- the aqueous cleavage of the Si-Si bond of Si(SiH3)(PH2)(OH)-SiH3 (a cluster model of silicon with phosphorus) by HF2⁻, 3 further explicit waters, etchant at 1 mol/L, associative path: LC-ωPBE-D3(BJ)/SMD//B3LYP-D4 (remark: this method missed its lab check; the change with temperature is unreliable) common logarithm of the transition-state theory (TST) rate per bond per second in 1 molar etchant at 80 °C -3.0
- RuAl(501) surface (space group Pm-3m), unreconstructed, vicinal to Al-ended (100), second lowest-energy edge termination in PBEsol at midway chemical potentials, whose least coordinated atom is Al with 8 neighbours, with 0.5 fewer Al atoms per period than the crystal and its terraces would have: LDA on rescaled PBEsol geometries (remark: not checked against measurements) work function φ 3.88 eV
- In2O3 in the amorphous phase, O atom (bonded to 4 In at 2.12 to 2.30 Å), no defects, quench #3: LAK on r²SCAN geometries (remark: such values missed their lab check; a learned potential made the glass) electric quadrupole coupling constant C_Q of the O-17 nucleus -1.64 MHz
- bare a-InGaZnO4, Si atom (in a molecule with no bond to the surface; bonded to 3 H and Si; one of 2 alike) of intact adsorbed Si2H6, adsorption density 0.86 nm⁻²: HSE06 ΔSCF on r²SCAN+rVV10 geometries (remark: its lab check passed, but had no case like this; one small patch, and a learned potential made the glass; at best metastable, as a reacted form is lower) Si 2p3/2 XPS peak position on a binding-energy scale zeroed at the adsorbate-free surface's vacuum level and calibrated with one measured line 106.02 eV
- Al(CH3CH(CH2)CH3)Br* on Al/Sc-terminated Al3Sc(111): rev-vdW-DF2 shortest bond from adsorbate Al to surface Al 2.63 Å, minimum adsorbate–surface Al–Sc distance 3.03 Å, minimum adsorbate–surface Br–Sc distance 2.77 Å, intramolecular Al–Br bond length of the adsorbed species 2.48 Å, intramolecular Al–C bond length of the adsorbed species 1.99 Å, maximum C–C bond distance in the adsorbate 1.54 Å
- amorphous TiO2 with 4.1 OH/nm², reaction O-[C4H12NSi]* + MoCl5 → O-MoCl4* + [C4H12NSi]Cl* at a full inhibitor layer of bis(dimethylamino)dimethylsilane (bound by SiMe2(NMe2)2 + H* → SiC4H12N* + C2H7N; 2.0 per nm²), less one molecule per cell,, supercell area 1.46 nm², p_gas = 10 Pa: transition-state theory on r²SCAN+rVV10 (remark: not checked against measurements; an unconfirmed saddle; one patch of a glass that a learned potential made; the product can fall back, so it assumes a further step that takes 1 s; with estimated vibrations) log10 of the net rate per site in s⁻¹ at 250 °C, ignoring competing reactions -7.2, log10 of the net rate per site in s⁻¹ at 400 °C, ignoring competing reactions -7.8, log10 of the net rate per site in s⁻¹ at 550 °C, ignoring competing reactions -8.9
- Si3N4 on GaN(1-100), N atom (bonded to 3 Si at 1.76 to 1.78 Å; 5.5 Å into the amorphous Si3N4 from the interface) in a stack: HSE06 ΔSCF (remark: atoms' shifts narrowly missed their lab check; one small model of the interface; includes this model's interface dipole) N 1s XPS peak shift toward higher binding energy from the average position inside the GaN -0.43 eV
- centrosymmetric orthorhombic (Pbcn) ZrO2 with Sn dopants on 18.8% of the metal sites, unstressed, disorder represented by a single Zr26Sn6O64 quasirandom cell: PBEsol (remark: not checked against measurements) total energy relative to the ferroelectric orthorhombic phase (Pca21) 35.7 meV per formula unit
- polar orthorhombic (Pca21) HfO2 with Ca on 6.25% of the cation sites and compensating vacancies on 3.12% of the O sites, (111) film at 0% biaxial strain, one quasi-random Hf30Ca2O62 cell: PBEsol (remark: not checked against measurements) calculated band-gap energy (counting any defect levels) 3.60 eV
- near-interfacial V_O in an amorphous Al2O3/InGa3Zn2O8 bilayer, both layers amorphous, 0.7 Å into the amorphous Al2O3 from interface 1, total charge 0, reaction: the O vacancy + H2 → 2 H on its cations: HISS (remark: one path at one site in one model; not checked against measurements) activation energy of the reverse reaction 2.37 eV
- gas-phase reaction MoOCl3 → MoCl3 + O: a collision-limit estimate on CCSD(T)//PBE0-D3(BJ) with Lindemann falloff (remark: not checked against measurements) common logarithm of an upper bound to k in s⁻¹ at 300 °C, N2 bath gas at 100 Pa -36.6
- loss of one H atom from adsorbed CHCHC to the Rh(111) surface, leaving CCHC* and H*: rev-vdW-DF2 (remark: not checked against measurements) energy change of the surface reaction, each species adsorbed on its own 0.23 eV
- (0001) surface of β-Si3N4 covered by 6.0 NH2 and 6.0 NH per nm², reaction N-H* + N-SiHCl2* → (N)2SiHCl* + HCl (later ligand exchange; following N-H* + SiHCl3 → N-SiHCl2* + HCl; the grafted Si is bonded to one NH of the surface), 1.50 nm² supercell: rev-vdW-DF2//r²SCAN+rVV10 (remark: not checked against measurements) ΔE to the non-interacting products (reaction energy) 1.80 eV, ΔE_rxn (separated products, best site found) 1.11 eV, reaction energy with products still adsorbed 0.93 eV, energy needed to release the adsorbed product into the gas phase 0.87 eV
- Si, As(Si)–Pt(Si) complex, charge 0, spin 1/2, about Cs symmetry, nucleus: Si with 3 Si at 2.34 to 2.36 Å and 1 As at 2.38 Å, 3.88 Å from the atom with the most spin, mean of 2 alike: DD-PBE0 on HSE06 geometries N↑ − N↓ in the atom's Voronoi cell 0.017 electrons
- one Cr atom on free-standing pristine monolayer 1T-PtS2: r²SCAN+rVV10 (remark: this method missed its lab check) binding strength at the deepest site, measured from the isolated atom (positive if bound) 2.74 eV, transition-state energy for penetration relative to the free atom -0.33 eV, energy change on moving one Cr atom from the bulk to its most stable site 1.01 eV, transition-state energy for passing through the sheet, relative to bulk Cr 3.41 eV
- amorphous SiO2 with 4.1 OH groups/nm², C atom (in a molecule with no bond to the surface; bonded to 3 H and C; one of 2 alike) of intact adsorbed acetylacetone (enol), adsorption density 0.69 nm⁻²: PBEsol ΔSCF on r²SCAN+rVV10 geometries (remark: its lab check passed, but had no case like this; one small patch, and a learned potential made the glass; the surface is metastable, as it has a lower form) C 1s XPS peak position on a binding-energy scale zeroed at the adsorbate-free surface's vacuum level and calibrated with one measured line 290.56 eV
- an isolated pair of neutral He and Fe atoms, lowest electronic state found, spin-unrestricted: scalar-relativistic PBE0 (remark: unlike r2SCAN's) twice the total spin projection (2S_z) at 0.7 Å 2, twice the total spin projection (2S_z) at 1.3 Å 2
- product complex of the gas-phase protolysis CoCp(CO)2 + CH3OH → Co(CH3O)(CO)2 + CpH, singlet spin state: ωB97X-D3(BJ) r_Co–C (bond cleaved in the reaction) 2.01 Å, Mayer bond order of the Co–C bond broken in the reaction 2.32, r_H–O (bond cleaved in the reaction) 4.52 Å, Mayer bond order of the H–O bond broken in the reaction 0.00, Co–O separation for the bond created by the reaction 1.90 Å, MBO(Co–O) for the bond formed during the reaction 0.80
- interstitial C at the asymmetric 52.2° grain boundary (3 -4 0)/(2 -11 10) (Σ75) in bcc Mo, site ranked 72 of 140 from the most stable by a learned potential, 0.67 solute atoms per nm²: r²SCAN + Landauer transport (remark: this method missed its lab check on pure metals' clean boundaries) excess specific resistance relative to the clean boundary 0.009 fΩ m², specific resistance 0.954 fΩ m², mean reflection coefficient for electrons arriving from the (3 -4 0) grain 53.3 %, mean reflection coefficient for electrons arriving from the (2 -11 10) grain 52.5 %, Landauer conductance per unit area 0.5546 ×10¹⁵ S/m²
- ordered Hf0.5Zr0.5O2 (space group Pc), C(O)–F(O) complex, polar orthorhombic phase, Hf and Zr in alternate (001) planes, charge +1, on the O site with 2 Zr at 2.04 to 2.16 Å and 1 Hf at 2.13 Å and the O site with 2 Hf at 2.04 to 2.13 Å and 1 Zr at 2.17 Å, atom: F with 2 Hf at 2.14 to 2.21 Å, 1 Zr at 2.46 Å and 4 O at 2.53 to 2.75 Å, part of the defect: HSE06 ΔSCF on r²SCAN geometries (remark: such values missed their lab check, which had only other elements) ΔE_B(F 1s) relative to F_O (q = +1) -0.32 eV
- gas-phase reaction [Al(OEt)3]2 → 2 Al(OEt)3: ωB97M-V//PBE0-D3(BJ) (remark: not checked against measurements) heat of dissociation at 298 K 281.3 kJ mol⁻¹, ΔG_rxn at 298 K and 1 bar 215 kJ mol⁻¹, ΔG_rxn at 500 K and 1 bar 170 kJ mol⁻¹, ΔG_rxn at 700 K and 1 bar 125 kJ mol⁻¹
- the gas-phase oxidative addition Ru(CO)4 + NH3 → RuH(NH2)(CO)4: ωB97M-V//ωB97X-D3(BJ) (remark: this method missed its lab check on transition metals' reaction enthalpies) enthalpy change of the reaction at 298 K -25.1 kJ mol⁻¹, molar Gibbs energy change on reaction at 100 °C and a pressure of 1 bar 29.2 kJ mol⁻¹, molar Gibbs energy change on reaction at 200 °C and a pressure of 1 bar 43.6 kJ mol⁻¹, molar Gibbs energy change on reaction at 300 °C and a pressure of 1 bar 57.7 kJ mol⁻¹, molar Gibbs energy change on reaction at 400 °C and a pressure of 1 bar 71.5 kJ mol⁻¹
- polar orthorhombic (Pca21) ZrO2 with Er on 6.25% of the cation sites and compensating vacancies on 1.56% of the O sites, stress-free, one quasi-random Zr30Er2O63 cell: HSE06 on r²SCAN+rVV10 geometries (remark: not checked against measurements; 4f levels left out) calculated band-gap energy (counting any defect levels) 4.83 eV
- gas-phase dissociative ionization e⁻ + Ru(EtCp)Et(CO)2 → Ru(EtCp)(CO)2⁺ (rearranged) + C2H5 + 2 e⁻: r²SCAN-D4//ωB97X-D3(BJ) (remark: not checked against measurements) thermochemical onset at 0 K 8.80 eV
- gas-phase formation of MoH(O)Cl2 and Al(CH3)2Cl from MoOCl3 and AlH(CH3)2 via ligand exchange: r²SCAN-D4//ωB97X-D3(BJ) (remark: not checked against measurements) enthalpy change of the reaction at 298 K -77.8 kJ mol⁻¹
- amorphous In-Ga oxide (In:Ga = 2:1), O atom (bonded to 3 In and 1 Ga; 2.41 Å from the defect) at interstitial H (charge -1; as H on metal; nearest metals In at 1.8 Å, In at 2.2 Å, Ga at 2.3 Å, In at 2.6 Å and Ga at 3.5 Å): HSE06 on r²SCAN geometries (remark: such values missed their lab check; a learned potential made the glass; usually not the lowest form at this charge) electric quadrupole coupling constant C_Q of the O-17 nucleus 1.64 MHz
- ytterbium-doped wurtzite AlN (4.17% of cation sites), zero stress, single Al46Yb2N48 SQS, monodomain state: r2SCAN (remark: the same calculation in r2SCAN+rVV10 missed its lab check) piezoelectric coefficient d33 5.8 pm/V, piezoelectric coefficient d31 -2.4 pm/V, piezoelectric coefficient d15 -2.7 pm/V, effective piezoelectric coefficient d33,f of a clamped film along c 4.32 pm/V
- freestanding HfO2 membrane with (-111) faces and 6 cation layers, derived from the monoclinic P21/c polymorph, 1 substitutional Ca (Hf site, central layers) and 1 V_O per 44 Å² supercell, clean slab: r²SCAN+rVV10 (remark: not checked against measurements) solution energy (taking up rock-salt CaO and giving off monoclinic HfO2) 1.730 eV per Ca, magnitude of the dopant-induced change in the vacuum potential step across the slab 0.15 eV
- β-SiC, point defect Ta(C), defect charge +1, Ta in a relaxed off-site position, scattering by free carriers excluded: PBEsol (partly with r²SCAN force constants) + T-matrix and Boltzmann transport (remark: the same calculation in r2SCAN missed its lab check on dopants that give free carriers; the defect's scattering is probably a little low; may not be converged in the phonon mesh; rough, as it's largely extrapolated to long waves; from a small supercell, whose images affect the defect strongly) phononic thermal conductivity at room temperature with 1 × 10²¹ defects per cubic centimetre 32.6 W/m-K
- the gas-phase dissociative ionization e⁻ + MgMe(NH2) → Mg(NH2)⁺ + CH3 + 2 e⁻: r²SCAN-D4//ωB97X-D3(BJ) (remark: not checked against measurements) thermochemical onset at 0 K 9.65 eV
- rearranged, fluorinated (10-10) surface of wurtzite ZnO with fluorine on it, after exchange of 2.2 oxygen atoms per square nanometer for 2 F each, reaction O(surface) + 2 HF(g) → 2 F(surface) + H2O(g), 1.34 nm² supercell: rev-vdW-DF2//r²SCAN+rVV10 (remark: not checked against measurements; a rebuilt layer, which a real surface needn't reach) integral reaction energy at this coverage, averaged from zero coverage -1.19 eV, mean energy of reaction for raising the coverage from 1.5 per nm² to this value -1.00 eV
- a parallel bilayer of HfSe2 on GaSe in AbbA CaB stacking, sites lettered from the bottom, anions in capitals, strained to a common lattice: HSE06 on r²SCAN+rVV10 geometries (remark: not checked against measurements) absolute Γ-point VBM position (referenced to the vacuum above) -6.098 eV, projected weight of the highest-energy valence band state on layer 1 from the bottom 0.00 %, projected weight of the highest-energy valence band state on layer 2 from the bottom 100 %, energy of the conduction band bottom at M with the top-side vacuum level set to zero -4.821 eV, proportion of the conduction-band-edge state localised in layer 1 from the bottom 0.00 %, proportion of the conduction-band-edge state localised in layer 2 from the bottom 100 %